| compound | symmetry | functional | remark | result | measured |
|---|---|---|---|---|---|
| double perovskite Ba2InTaO6 | - | r2SCAN | - | shear modulus of elasticity 89 GPa; elastic modulus (E) 226 GPa | - |
| Rh2Te | #62 | PBEsol | - | shear modulus of elasticity 28 GPa; elastic modulus (E) 79 GPa | - |
| B2O3 | Cm | HSE06 | - | heat of formation -2.48 eV/atom | B2O3 (α, hexagonal, P3121): formation enthalpy = -302 kcal/mol (298 K) |
| ordered In1.5Al0.5Ge0.5Si0.5As2 | #8 | DD-r²SCANH with spin-orbit coupling | - | smallest vertical gap relative to the band gap Eg, both from DD-r2SCANH 0.00 eV | - |
| CaCoAl4As2 | #166 | r2SCAN | - | B0 83 GPa | - |
| MgV4O9 | #85 | r²SCAN+U, with HSE06's ε∞ | - | highest phonon frequency at Γ with the non-analytical term correction 1078 cm^-1; static birefringence Δn(0) 0.33 | - |
| ZnSn3O4 | Fm-3m | HSE06 | - | calculated Eg^dir 1.47 eV; calculated band gap with SOC 1.14 eV; theoretical density 6.25 g/cm3; E_hull (compound itself excluded from the hull) 107 meV atom⁻¹ | - |
| RbBeP | #62 | r²SCAN+rVV10 | - | average volume per atom 24.2 Å³/atom | - |
| MoB2O6 | #5 | HSE06 | without LO-TO splitting | highest Γ-point phonon frequency 1394 cm^-1 | - |
| Al8C5S2 | #164 | Meep, on r²SCAN with the gap of HSE06 | - | efficiency of one zone of a flat lens at a wavelength of 532 nm 62 % | - |
| Ta2VRe2 | #123 | r2SCAN | - | average volume per atom 15.6 Å³/atom | - |
| KGeNbO5 | #2 | r²SCAN+rVV10 | - | net spin moment 0.00 μ_B/atom | - |
| Fe5O6 | #4 | r²SCAN+U | - | theoretical density 5.55 g/cm3; E_hull (compound itself excluded from the hull) 52 meV atom⁻¹ | - |
| MgCuGe | #216 | r2SCAN | - | room-temperature resistivity 7.7 μΩ·cm | - |
| Zn2PtO4 | #65 | r2SCAN | - | maximum directional lattice thermal conductivity at 300 K from the Boltzmann transport equation with r2SCAN 8.09 W m⁻¹ K⁻¹ | - |
| BaRu2Si2 | #70 | r2SCAN | - | heat of formation -0.72 eV/atom | - |